compound & symmetry & theory & remark & result \\
\hline
Sr$_4$CdF$_{10}$ & I4/m & HSE & - & calculated E$_g$^dir 7.58 eV; calculated E$_{gap}$ with SO coupling 7.51 eV \\
BiSb$_3$Te$_6$ & P2$_1$/m & r2SCAN+rVV10 & - & hole eff. mass (a direction) 0.28 mₑ; b-axis hole mass m$_h$,b 0.31 mₑ; hole effective mass m$_h$* normal to the (001) plane 2.0 mₑ \\
Ca$_3$Tl$_5$ & Cmcm & r²SCAN & metallic, and in good metals electrons carry most of the heat & Pugh's ductility index (B/G) 2.72; longitudinal speed of sound 2.57 km/s; shear sound velocity 1.27 km/s; average sound velocity 1.43 km/s; θ$_D$ 139 K; κ$_L$,min 0.30 W m-1 K-1 \\
La$_2$Pd$_2$In & Cmmm & r²SCAN & - & atomic volume 25.4 Å³/atom \\
CaRh$_4$In$_3$ & P4/mmm & r²SCAN & metallic, and in good metals electrons carry most of the heat & Pugh's ductility index (B/G) 2.04; longitudinal speed of sound 4.88 km/s; shear sound velocity 2.66 km/s; average sound velocity 2.97 km/s; θ$_D$ 343 K; κ$_L$,min 0.86 W m-1 K-1 \\
Sn$_2$TaS$_2$ & P6$_3$/mmc & HSE & - & calculated E$_{gap}$ with SO coupling 0.00 eV \\
Cs$_3$Cr$_2$Cl$_7$ & I4/mmm & r2SCAN+U+rVV10 & - & calculated electronic band gap 0.00 eV \\
BaAgTeCl & P4/nmm & r2SCAN+rVV10 & - & conduction-band effective mass 0.35 mₑ \\
Y$_8$BTe$_3$Se$_3$ & R$\bar{3}$m & r2SCAN+rVV10 & - & Re(ε) at 633 nm -0.35; imaginary relative permittivity (2nk) at 633 nm 7.6 \\
Cu$_5$Sn & C2 & r²SCAN & - & ħω_p (intraband, unscreened) 6.83 eV; unscreened plasma energy (minimum over polarisation directions) 6.66 eV; position of the lowest plasmon resonance 13.25 eV; Q$_{LSP}$ (−ε′/ε″) at 633 nm 1.5; solar absorptance of an opaque sample 25 %; daylight transmittance of a 10 nm film 39 % \\
BaRuZn$_2$Ge & P4/mmm & r²SCAN & - & minimum ruthenium–germanium bond distance d$_{min}$ 2.35 Å; minimum ruthenium–zinc bond distance d$_{min}$ 2.46 Å; minimum barium–zinc bond distance d$_{min}$ 3.40 Å \\
Er6IrI10 & P-1 & r2SCAN+rVV10 & - & G 15.2 GPa; E 37.2 GPa; ν 0.23; ρ$_{calc}$ 6.73 g/cm^3; bulk modulus B 22.3 GPa; universal anisotropy index A^U 0.36 \\
Zr$_3$NiPdPtAl$_3$ & P$\bar{6}$ & r²SCAN & - & DOS at E$_F$ with SOC 0.27 per eV per atom \\
CaN & C2/m & r²SCAN & - & Pugh's ductility index (B/G) 1.50; longitudinal speed of sound 6.42 km/s; shear sound velocity 3.81 km/s; average sound velocity 4.22 km/s; θ$_D$ 484 K; κ$_L$,min 1.2 W m-1 K-1 \\
Pd2MnIn & Fm-3m & r²SCAN & - & G 33.0 GPa; E 91.7 GPa; ν 0.39; ρ$_{calc}$ 9.80 g/cm^3; bulk modulus B 137 GPa; universal anisotropy index A^U 8.1 \\
Cu$_5$Zn$_2$Ge & I4/mmm & r²SCAN & - & minimum copper–zinc bond distance d$_{min}$ 2.54 Å; minimum Cu–Cu interatomic distance 2.56 Å; minimum copper–germanium bond distance d$_{min}$ 2.56 Å \\
Sr2MgAu4Zn3 & P-4m2 & r²SCAN & - & worst-axis ρ$_{0λ}$ 21.4 ×10⁻¹⁶ Ω m² \\
Mg2CrV3S8 & R-3m & r²SCAN & - & minimum magnesium–sulfur bond distance d$_{min}$ 2.41 Å; minimum chromium–sulfur bond distance d$_{min}$ 2.42 Å; minimum vanadium–sulfur bond distance d$_{min}$ 2.45 Å \\
LaAgGa$_6$ & P4/mmm & r²SCAN & - & Re(ε) at 633 nm -1.2; imaginary relative permittivity (2nk) at 633 nm 22 \\
Tl$_2$GaCrO$_6$ & C2/m & r²SCAN & - & per-atom electron population of the occupied Tl(6s) states 0.8; E$_F$-referenced center of mass of the occupied Tl 6s partial DOS -6.30 eV; per-atom electron population of the occupied Tl(6p) states 0.7; E$_F$-referenced center of mass of the occupied Tl 6p partial DOS -4.14 eV; per-atom electron population of the occupied Ga(4s) states 0.5; E$_F$-referenced center of mass of the occupied Ga 4s partial DOS -7.03 eV \\
Mn$_2$Ni$_5$Sn & Pbam & r²SCAN & - & DOS at E$_F$ with SOC 0.37 per eV per atom \\
ZrAg$_2$ & I4/mmm & r²SCAN & - & minimum Ag–Ag interatomic distance 2.87 Å; minimum zirconium–silver bond distance d$_{min}$ 2.95 Å \\
Sc$_3$MgCu$_4$ & R$\bar{3}$m & r²SCAN & - & average Sc Bader charge 1.50 e; average Mg Bader charge 1.53 e; average Cu Bader charge -1.51 e \\
K4(H6TeO6)(P4O12)·2H2O & C2/c & r²SCAN & - & electric field gradient (EFG) V$_{zz}$ at tellurium nuclei 5.62 ×10²¹ V/m²; asymmetry parameter η of the Te EFG tensor 0.75 \\